crystal	symmetry	theory	hole eff. mass (directional harmonic avg.) [m0]
BCu2InSe4	I-4	TASK	0.386